First-principles data

HSE06 predicts that SrPdIn3Ga (Cm) (-1.5% uniaxial strain along [010]) has a calculated band gap of 0.0 eV.
PBEsol gives Sn3SeTe2 (P-3m1) a volume of 29 Å^3/atom.